* amorphous gallium zinc oxide with an atomic Ga:Zn ratio of 2:1, Ga atom (neighbours O at 1.81, 1.89, 2.10 and 2.14 Å; H at 1.60 Å; nearest metal Ga at 2.96 Å; 1.6 Å from the defect) at interstitial H (charge -1; as H on metal; nearest metals Ga at 1.6 Å, Zn at 1.8 Å, Ga at 2.9 Å, Ga at 3.2 Å and Zn at 3.2 Å): r2SCAN (remark: not checked against measurements; a learned potential made the glass; usually not the lowest form at this charge; without the cell's charged background, about 0.2 eV higher per unit of positive charge; with the core hole its sign may differ) initial-state ΔBE(Ga 1s) vs. the Ga mean in the defect-free film -0.18 eV, initial-state ΔBE(Ga 1s) vs. the same atom without the defect -0.30 eV
* amorphous In-Ga oxide (In:Ga = 1:2), Ga atom (bonded to 4 O; 1.89 Å from the defect) at an O vacancy (charge +2; the missing O was bonded to 3 Ga; nearest metals Ga at 1.9 Å, Ga at 2.1 Å, Ga at 2.4 Å, Ga at 3.1 Å and In at 3.3 Å): r2SCAN (remark: not checked against measurements; a learned potential made the glass; without the cell's charged background, about 0.2 eV higher per unit of positive charge; with the core hole its sign may differ) initial-state ΔBE(Ga 1s) vs. the Ga mean in the defect-free film 0.41 eV, initial-state ΔBE(Ga 1s) vs. the same atom without the defect 0.23 eV
* non-crystalline In–Ga–Zn oxide with [In]:[Ga]:[Zn] = 2:3:1, Ga atom (bonded to 4 O; 2.50 Å from the defect) at interstitial H (charge -1; as a hydroxyl; nearest metals Ga at 2.5 Å, In at 2.7 Å, In at 2.8 Å, In at 3.0 Å and Ga at 3.0 Å): r2SCAN (remark: not checked against measurements; a learned potential made the glass; it may ionize in a larger cell; metals trap two of the electrons, and in HSE06 such forms are almost never as stable as charge +1; without the cell's charged background, about 0.2 eV higher per unit of positive charge; with the core hole its sign may differ) initial-state ΔBE(Ga 1s) vs. the Ga mean in the defect-free film -0.34 eV, initial-state ΔBE(Ga 1s) vs. the same atom without the defect 0.17 eV
* non-crystalline In–Ga–Zn oxide with [In]:[Ga]:[Zn] = 1:4:1, Ga atom (bonded to 5 O; 3.75 Å from the defect) at an O vacancy (charge 0; the missing O was bonded to 2 Ga and 1 Zn; nearest metals Zn at 1.3 Å, Ga at 1.5 Å, Ga at 2.9 Å, Ga at 3.2 Å and Ga at 3.3 Å): r2SCAN (remark: not checked against measurements; a learned potential made the glass; with the core hole its sign may differ) initial-state ΔBE(Ga 1s) vs. the Ga mean in the defect-free film -0.26 eV, initial-state ΔBE(Ga 1s) vs. the same atom without the defect -0.06 eV
* amorphous gallium zinc oxide with an atomic Ga:Zn ratio of 1:1, Ga atom (bonded to 4 O; 3.87 Å from the defect) at interstitial H (charge -1; as a hydroxyl; nearest metals Zn at 2.4 Å, Zn at 2.5 Å, Ga at 2.6 Å, Ga at 2.7 Å and Zn at 2.7 Å): r2SCAN (remark: not checked against measurements; a learned potential made the glass; metals trap two of the electrons; includes a lasting rearrangement of the glass; without the cell's charged background, about 0.2 eV higher per unit of positive charge; with the core hole its sign may differ) initial-state ΔBE(Ga 1s) vs. the Ga mean in the defect-free film -0.34 eV, initial-state ΔBE(Ga 1s) vs. the same atom without the defect -0.46 eV
* amorphous gallium zinc oxide with an atomic Ga:Zn ratio of 5:1, Ga atom (bonded to 4 O; 2.39 Å from the defect) at interstitial H (charge -1; as a hydroxyl; nearest metals Ga at 2.4 Å, Zn at 2.5 Å, Zn at 2.5 Å, Ga at 2.6 Å and Ga at 2.7 Å): r2SCAN (remark: not checked against measurements; a learned potential made the glass; metals trap two of the electrons; includes a lasting rearrangement of the glass; without the cell's charged background, about 0.2 eV higher per unit of positive charge; with the core hole its sign may differ) initial-state ΔBE(Ga 1s) vs. the Ga mean in the defect-free film -0.14 eV, initial-state ΔBE(Ga 1s) vs. the same atom without the defect 0.66 eV
* amorphous indium gallium oxide with an atomic In:Ga ratio of 1:5, Ga atom (bonded to 4 O; to 5 O without the defect; 2.36 Å from the defect) at an O vacancy holding two H (charge 0; as two H on metals; the missing O was bonded to 1 In and 2 Ga; nearest metals Ga at 2.0 Å, In at 2.0 Å, Ga at 2.4 Å, Ga at 3.0 Å and Ga at 3.2 Å): r2SCAN (remark: not checked against measurements; a learned potential made the glass; with the core hole its sign may differ) initial-state ΔBE(Ga 1s) vs. the Ga mean in the defect-free film 0.80 eV, initial-state ΔBE(Ga 1s) vs. the same atom without the defect 0.69 eV